DFT results

Within r2SCAN+D3(BJ)-ATM, the tetragonal Sc3Cu2 (101) surface [P4/mmm] (12.6 Å film) is found to have an average DOS within approximately ±0.2 eV of the Fermi level of 0.967 states/eV per atom. the rhombohedral V3Mo3Si2 (10-10) surface [R32] (5.8 Å film) was studied in DFT (r2SCAN), where its average DOS within approximately ±0.2 eV of the Fermi level equals 0.981 states/eV per atom. rhombohedral Mg4IrRh3 [R-3m] was studied in SevenNet-l3i5 (machine-learned potential) (remark: without LO-TO splitting), where its highest phonon wavenumber at q = 0 (without LO–TO splitting) equals 307 cm⁻¹. Within DFT (r2SCAN), a neutral Mg-on-Se antisite in MgSe2 [R-3m] (24-atom cell) is found to have a maximum displacement of a host atom from its unrelaxed position of 0.363 Å. Within hybrid DFT (HSE06), Ag substituting for Co in VCo3 [Pm-3m] (1 in 24) is found to have a substitution energy of 1.99 eV. Within DFT (LDA), Ge2BiSbTe6 [Cm] (remark: doubtful: it includes the strain energy of another functional's geometry) is found to have a formation energy referenced to the C2/m phases of GeBiTe3 and GeSbTe3 of 0.953 meV atom⁻¹. Within DFT (r2SCAN), neutral antisite magnesium on the silicon sublattice (site 1 of 2) in hexagonal Mg2Si (magnesium silicide) [P-62m] (54-atom cell, Mg-rich) is found to have an energy of formation of 1.89 eV. the tetragonal Sc5Al3 (100) surface [I4/mmm] (8.7 Å film) was studied in DFT (r2SCAN), where its E_surf equals 1.31 J/m². The (11-20) surface of CsRhSe2 [P-3m1] (9.7 Å film) was studied in DFT (r2SCAN), where its ⟨d_NN⟩ equals 2.701 Å, its film thickness (nucleus to nucleus) equals 9.630 Å and its shortest interatomic contact equals 2.362 Å. Within DFT-PBEsol, the (11-20) surface of Sc2N [P63mc] (8.0 Å film) is found to have a calculated energy band gap of 0.00 eV. The (10-10) surface of CaCuSn [P-62m] (12.7 Å film) was studied in optB88-vdW, where its average DOS within approximately ±0.2 eV of the Fermi level equals 0.538 states/eV per atom. Within mTASK, the tetragonal Pd2AuGa2 (100) surface [P4/mbm] (10.7 Å film) is found to have a calculated energy band gap of 0.00 eV. Within HISS, monoclinic PdPt3Si4 [Pm] is found to have a calculated energy band gap of 0.00 eV. the hexagonal La3IrPd2Sn3 (10-10) surface [P-62m] (19.6 Å film) was studied in DFT-PBEsol, where its average DOS within approximately ±0.2 eV of the Fermi level equals 0.490 states/eV per atom. Within DFT-PBEsol, neutral antisite cobalt on the aluminum sublattice (12-fold site) in tetragonal TiCo2Al5 [I4/mmm] (32-atom cell, from the pure elements) is found to have an energy of formation of 0.87 eV. Within TM, the trigonal SrMgAu2Ge2 (11-20) surface [P-3m1] (6.6 Å film) is found to have an average DOS within approximately ±0.2 eV of the Fermi level of 0.504 states/eV per atom. An aluminum-for-zinc substitution in rhombohedral Cu4Zn3 [R-3] (8.33% Al) was studied in DFT (LDA), where its average DOS within approximately ±0.4 eV of the Fermi level equals 0.253 states/eV per atom. CaMgRu2O6 [P312] was studied in hybrid DFT (HSE06) (remark: not the ground state; doubtful), where its E_form equals -1.71 eV per atom. Within DFT-PBEsol, Ga2PAs [Cm] (under +2% of biaxial strain in the (010) plane ({110} on the underlying cubic axes)) is found to have an a-axis length of 13.26 Å, a b of 3.884 Å and a unit cell dimension c of 6.930 Å. The (100) surface of MgZn2Se3 [I-4m2] (10.1 Å film) was studied in PBEsol+D3, where its calculated direct band gap equals 2.162 eV. Within DFT (r2SCAN), the tetragonal ScPt2Zn (100) surface [I-4m2] (5.7 Å film) is found to have an E_surf of 1.84 J/m². Within DFT-PBEsol, tetragonal PtNiCu2 [I4/mmm] (remark: doubtful: the cells may be in different spin or electronic states, so their differences needn't come from the stated change) is found to have an average DOS within approximately ±0.4 eV of the Fermi level of 1.369 states/eV per atom. the tetragonal PtNi2CuAl4 (110) surface [P4mm] (4.1 Å film) was studied in MACE-MPA-0 (machine-learned potential), where its E_surf equals 1.32 J/m². Within DFT (r2SCAN), trigonal Sc4TiMnNi6 [P-3m1] is found to have a calculated energy band gap of 0.00 eV. monoclinic ordered Ru8Si0.5Ge0.5 [C2/m] was studied in MACE-MPA-0 (machine-learned potential), where its transverse acoustic velocity v_T in polycrystalline form equals 3.350 km/s and its θ_D from the mean sound velocity equals 461.9 K. Within DFT-PBEsol, rhombohedral NiCu3Al [R3m] is found to have an incompressibility of 157 GPa. A neutral missing vanadium atom in rhombohedral Zr2V3W [R-3m] (24-atom cell) was studied in HISS, where its average DOS within approximately ±0.4 eV of the Fermi level equals 0.961 states/eV per atom. A carbon-for-nitrogen substitution in trigonal Li2UN2 [P-3m1] (1 in 18) was studied in PBEsol+D4, where its average DOS within approximately ±0.4 eV of the Fermi level equals 0.830 states/eV per atom, its spin polarization around the Fermi energy equals 52.62 %, its total spin magnetic moment of the cell equals 14.69 Bohr magnetons and its highest spin moment of any atom equals 1.274 Bohr magnetons. Within MACE-MPA-0 (machine-learned potential), orthorhombic CaZnSn [Pnma] (remark: without LO-TO splitting) is found to have a highest phonon wavenumber at q = 0 (without LO–TO splitting) of 185 cm⁻¹. Within hybrid DFT (HSE06), the orthorhombic NbW6Mo5 (001) surface [Immm] (6.7 Å film) (remark: doubtful: it includes the strain energy of another functional's geometry) is found to have an E_surf of 3.67 J/m². Within DFT (r2SCAN), a chromium-for-iron substitution in tetragonal K2FeGeTe4 [I-42m] (1 in 4) is found to have an a-axis length of 8.592 Å, a unit cell dimension c of 7.133 Å and a relative variation of the volume per atom of 0.074 %. A neutral Rh vacancy in V6RhCo [Pm-3] (32-atom cell, from the pure elements) was studied in MACE-MPA-0 (machine-learned potential), where its energy of formation equals 3.54 eV.